First-principles data

Crystal  Symmetry  System  Method  Remark  Result
orthorhombic TiSi  Pnma, no. 62  mode I cleavage on (010), FeB-type structure, b < c < a setting, cleaved across a 1.82 Å interplanar gap, both faces terminated by Ti and Si  r2SCAN+rVV10 on r2SCAN geometries  not checked against measurements  relaxed work of separation (both faces together, in the 1×1 cell) 4.48 J/m²; rigid work of separation (both faces together, unrelaxed) 4.90 J/m²; peak traction (in rigid separation, estimated at r2SCAN's peak opening) 34.6 GPa
ZrAl3  I4/mmm  cleavage on the (110) plane, D023 structure, a cut that shares one atomic plane's atoms between the two sides, with Al outermost on both sides  RPBE on rescaled r2SCAN geometries  not checked against measurements  relaxed work of separation (both faces together, in the 1×1 cell) 2.80 J/m²
Cu  Fm-3m  cleavage through a sheet of Ru on Cu sites in the (111) plane, 9.04 Ru per nm² or 1 per 2 primitive cells of the plane, neutral cell, cut between atomic planes 2.06 Å apart  DFT-r2SCAN  not checked against measurements  relaxed work of separation (both faces together) 3.47 J/m²
tetragonal TiO₂  I4₁/amd, no. 141  mode I cleavage on (110), anatase structure, cut between atomic planes 1.34 Å apart, with Ti and O outermost on both sides  PBEsol on rescaled r2SCAN geometries  not checked against measurements; may depend on the slab's thickness; the clean faces are a reconstruction, which may need heat to form  relaxed work of separation (both faces together, in the 1×1 cell) 2.22 J/m²
Mo2C  Pbcn  cleavage on the (001) plane, ζ-Fe2N-type structure, axes a < c < b, a cut that shares one atomic plane's atoms between the two sides, with C outermost on both sides  r2SCAN+rVV10 on r2SCAN geometries  not checked against measurements  relaxed work of separation (both faces together, in the 1×1 cell) 7.25 J/m²
cubic BaF₂  Fm3̄m, no. 225  mode I cleavage on (100), fluorite-type structure, symmetric cut through a split atomic plane, F-terminated on both sides  DFT-r2SCAN  not checked against measurements  relaxed work of separation (both faces together, in the 1×1 cell) 1.474 J/m²
orthorhombic TiSi₂  Cmcm, no. 63  mode I cleavage on (100), C49-type (a < c < b setting), cleavage splitting one atomic layer between both surfaces, terminations of 1 Ti + 1 Si and 1 Ti + 3 Si per surface cell  DFT-r2SCAN  not checked against measurements; r2SCAN probably overstates the clean faces' magnetism  relaxed work of separation (both faces together, in the 1×1 cell) 4.09 J/m²
cubic Rh  Fm3̄m, no. 225  decohesion at a (111) layer of cobalt atoms substituting for rhodium, Co areal density 4.0 nm⁻², i.e. 1 per 4 in-plane primitive cells, uncharged cell, interlayer spacing 2.19 Å at the cut  DFT-r2SCAN  not checked against measurements; r2SCAN probably overstates the clean faces' magnetism  relaxed work of separation (both faces together) 4.49 J/m²
tetragonal CuAu  P4/mmm, no. 123  mode I cleavage on (110), CuAu-type (L1_0), complementary Cu and Au terminations, layers 1.42 Å apart before cleavage  PBEsol on rescaled r2SCAN geometries  not checked against measurements  relaxed work of separation (both faces together, in the 1×1 cell) 3.00 J/m²; rigid work of separation (both faces together, unrelaxed) 3.21 J/m²; peak traction (in rigid separation, estimated at r2SCAN's peak opening) 19.5 GPa
cubic BeSe  F4̄3m, no. 216  mode I cleavage on (110), beryllium and selenium in the top layer of each fracture surface, split between planes spaced 1.83 Å apart  DFT-r2SCAN  not checked against measurements  relaxed work of separation (both faces together, in the 1×1 cell) 1.123 J/m²; rigid work of separation (both faces together, unrelaxed) 2.12 J/m²; peak traction (in rigid separation) 15.5 GPa; opening at the peak traction 0.54 Å; rigid work of separation per broken bond 1.25 eV
cubic NiAl  Pm3̄m, no. 221  mode I cleavage on (210), fracture surfaces ending in Ni and Al layers respectively, originally 0.64 Å apart  DFT-r2SCAN  not checked against measurements; r2SCAN probably overstates the clean faces' magnetism  relaxed work of separation (both faces together, in the 1×1 cell) 4.49 J/m²; rigid work of separation (both faces together, unrelaxed) 4.71 J/m²; peak traction (in rigid separation) 28.2 GPa; opening at the peak traction 0.6 Å; rigid work of separation per broken bond 0.38 eV
TiB2  P6/mmm  cleavage on the (11-20) plane, AlB2-type structure, cut between atomic planes 1.51 Å apart, with Ti and B outermost on both sides  DFT-r2SCAN  not checked against measurements  relaxed work of separation (both faces together, in the 1×1 cell) 8.42 J/m²; rigid work of separation (both faces together, unrelaxed) 8.52 J/m²; peak traction (in rigid separation) 68.6 GPa; opening at the peak traction 0.55 Å; rigid work of separation per broken bond 0.90 eV
tetragonal VAl₃  I4/mmm, no. 139  mode I cleavage on (100), D0₂₂ structure, separation between atomic planes 1.87 Å apart, both new surfaces V+Al-terminated  RPBE on rescaled r2SCAN geometries  not checked against measurements; may be of another magnetic state  relaxed work of separation (both faces together, in the 1×1 cell) 3.52 J/m²; rigid work of separation (both faces together, unrelaxed) 3.62 J/m²; peak traction (in rigid separation, estimated at r2SCAN's peak opening) 25.2 GPa
cubic CeO₂  Fm3̄m, no. 225  mode I cleavage on (110), CaF2-type lattice, cut with a step, lateral cell 3.85 by 10.88 Å  HSE06 on r2SCAN geometries  not checked against measurements; may depend on the slab's thickness  relaxed work of separation (both faces together, for the lowest structure found in r2SCAN) 2.07 J/m²
BP  F-43m  cleavage on the (100) plane, cut between atomic planes 1.13 Å apart, with P outermost on one side and B on the other  r2SCAN+rVV10 on r2SCAN geometries  not checked against measurements; may depend on the slab's thickness  relaxed work of separation (both faces together, in the 1×1 cell) 7.79 J/m²; rigid work of separation (both faces together, unrelaxed) 8.20 J/m²
cubic CdSe  F4̄3m, no. 216  mode I cleavage on (111), stepped cut, 8.67 Å × 8.67 Å cell with a cell angle of 60°  DFT-r2SCAN  not checked against measurements; may depend on the slab's thickness  relaxed work of separation (both faces together, for the lowest structure found in r2SCAN) 0.958 J/m²
cubic PbSe  Fm3̄m, no. 225  mode I cleavage on (110), lead and selenium in the top layer of each fracture surface, split between planes spaced 2.18 Å apart  HSE06 on r2SCAN geometries  not checked against measurements  relaxed work of separation (both faces together, in the 1×1 cell) 0.660 J/m²
cubic Mo  Im3̄m, no. 229  decohesion at a (100) layer of gallium atoms substituting for molybdenum, Ga areal density 2.52 nm⁻², i.e. 1 per 4 in-plane primitive cells, uncharged cell, interlayer spacing 1.58 Å at the cut  DFT-r2SCAN  not checked against measurements; r2SCAN probably overstates the clean faces' magnetism  relaxed work of separation (both faces together) 6.07 J/m²
cubic IrAl  Pm3̄m, no. 221  mode I cleavage on (111), stepped cut, 4.23 × 7.33 Å cell  PBEsol on rescaled r2SCAN geometries  not checked against measurements; may be of another magnetic state  relaxed work of separation (both faces together, for the lowest structure found in r2SCAN) 5.07 J/m²
hexagonal MoP  P6̄m2, no. 187  mode I cleavage on (0001), WC-type structure, cut between atomic planes 1.59 Å apart, with P outermost on one side and Mo on the other, reconstructed in a cell of 6.47 × 6.47 Å at 60°  PBEsol on rescaled r2SCAN geometries  not checked against measurements  relaxed work of separation (both faces together, for the lowest structure found in r2SCAN) 5.34 J/m²
cubic Ir  Fm3̄m, no. 225  decohesion at a (111) layer of manganese atoms substituting for iridium, Mn areal density 3.91 nm⁻², i.e. 1 per 4 in-plane primitive cells, uncharged cell, interlayer spacing 2.22 Å at the cut  PBEsol on rescaled r2SCAN geometries  not checked against measurements  relaxed work of separation (both faces together) 5.43 J/m²
cubic Pb  Fm3̄m, no. 225  mode I cleavage on (110), cut across the 1.77 Å interlayer gap  r2SCAN+rVV10 on r2SCAN geometries  not checked against measurements  relaxed work of separation (both faces together, in the 1×1 cell) 0.987 J/m²; rigid work of separation (both faces together, unrelaxed) 1.213 J/m²; peak traction (in rigid separation, estimated at r2SCAN's peak opening) 5.01 GPa